Computed values

Fe$_{4}$Rh$_{3}$Ir$_{9}$ (P4/mmm, #123) by r2SCAN → ρ 17.14 g cm⁻³, energy above the convex hull of competing phases 27 meV/atom, cohesive energy per atom 6.29 eV per atom, density of states at the Fermi energy 0.81 per eV per atom
SrNiIrO$_{6}$ (P$\bar{3}$1c, #163) by r2SCAN+U → ρ 6.13 g cm⁻³, energy above the convex hull of competing phases 54 meV/atom
YPdRuO$_{5}$ (P2/m, #10) by r2SCAN → ρ 6.65 g cm⁻³, energy above the convex hull of competing phases 114 meV/atom, cohesive energy per atom 5.36 eV per atom
Al2MoO6 (P-31m), no spin by r2SCAN → ρ 4.89 g cm⁻³, cohesive energy per atom 6.01 eV per atom
FeO$_{2}$ (Pbcn, #60) by r2SCAN → ρ 5.25 g cm⁻³, energy above the convex hull of competing phases 45 meV/atom, cohesive energy per atom 4.83 eV per atom, density of states at the Fermi energy 0.07 per eV per atom
TlFeO2 (R-3c) by r2SCAN+U → ρ 7.52 g cm⁻³, energy above the convex hull of competing phases -19 meV/atom
Ta$_{2}$NbCoP$_{2}$S$_{2}$ (R3m, #160) by PBEsol → ρ 8.70 g cm⁻³, energy above the convex hull of competing phases 179 meV/atom, density of states at the Fermi energy 0.31 per eV per atom
Sc$_{4}$ZrN$_{2}$ (Imm2, #44) by r2SCAN → ρ 4.15 g cm⁻³, cohesive energy per atom 5.65 eV per atom, density of states at the Fermi energy 0.45 per eV per atom
CoSc2ZrO6 (P-1) by r2SCAN+U → ρ 4.71 g cm⁻³, energy above the convex hull of competing phases 34 meV/atom
Rh$_{2}$GeS$_{5}$ (P$\bar{1}$, #2) by r2SCAN+rVV10 → ρ 5.07 g cm⁻³, energy above the convex hull of competing phases 80 meV/atom, cohesive energy per atom 4.36 eV per atom
BaCoInO$_{4}$ (P2$_{1}$2$_{1}$2$_{1}$, #19) by r2SCAN+U → ρ 6.10 g cm⁻³, energy above the convex hull of competing phases 104 meV/atom
Ni$_{2}$BO$_{4}$ (Pnma, #62) by r2SCAN+U → ρ 5.21 g cm⁻³, energy above the convex hull of competing phases -12 meV/atom
LaCo$_{2}$As$_{3}$ (Pbcm, #57) by r2SCAN+rVV10 → ρ 7.69 g cm⁻³, energy above the convex hull of competing phases 90 meV/atom, cohesive energy per atom 4.57 eV per atom, density of states at the Fermi energy 0.52 per eV per atom
AcCoNi$_{2}$ (R$\bar{3}$m, #166) by r2SCAN → ρ 8.97 g cm⁻³, cohesive energy per atom 4.51 eV per atom, density of states at the Fermi energy 0.634 per eV per atom
ScMgCBr (P6$_{3}$mc, #186) by r2SCAN → ρ 3.71 g cm⁻³, energy above the convex hull of competing phases 45 meV/atom, cohesive energy per atom 4.59 eV per atom
Cu$_{2}$RuO$_{3}$ (R$\bar{3}$m, #166) by r2SCAN → ρ 7.10 g cm⁻³, energy above the convex hull of competing phases 218 meV/atom, cohesive energy per atom 4.40 eV per atom, density of states at the Fermi energy 0.46 per eV per atom
Bi$_{4}$Fe$_{3}$O$_{12}$ (I$\bar{4}$3d, #220) by r2SCAN+U → ρ 7.27 g cm⁻³, energy above the convex hull of competing phases 161 meV/atom
YAu$_{3}$O$_{3}$ (P2$_{1}$/m, #11) by r2SCAN → ρ 11.67 g cm⁻³, energy above the convex hull of competing phases 84 meV/atom, cohesive energy per atom 4.68 eV per atom, density of states at the Fermi energy 0.11 per eV per atom
CsCuF$_{2}$ (Pa$\bar{3}$, #205) by r2SCAN+U → ρ 3.90 g cm⁻³
YCo$_{4}$Ir (P$\bar{6}$m2, #187) by r2SCAN → ρ 9.76 g cm⁻³, energy above the convex hull of competing phases 125 meV/atom, cohesive energy per atom 5.19 eV per atom, density of states at the Fermi energy 1.07 per eV per atom
CoNi$_{4}$ (R$\bar{3}$m, #166) by r2SCAN → ρ 9.24 g cm⁻³, energy above the convex hull of competing phases 14 meV/atom, cohesive energy per atom 4.66 eV per atom, density of states at the Fermi energy 1.17 per eV per atom
Cu3CdSbS5 (P3) by r2SCAN+rVV10 → ρ 4.81 g cm⁻³, energy above the convex hull of competing phases 70 meV/atom, cohesive energy per atom 3.54 eV per atom, density of states at the Fermi energy 0.52 per eV per atom
Mg$_{2}$NiP$_{2}$ (Cmmm, #65) by r2SCAN+rVV10 → ρ 3.46 g cm⁻³, energy above the convex hull of competing phases 250 meV/atom, cohesive energy per atom 3.59 eV per atom, density of states at the Fermi energy 0.20 per eV per atom
Dy2MgS4 (Fd-3m) by PBEsol → ρ 4.70 g cm⁻³, energy above the convex hull of competing phases 61 meV/atom; vs experimental value: Dy2MgS4 (MnY2S4 type, Cmc21): density = 5.26 g/cm³ (X-ray)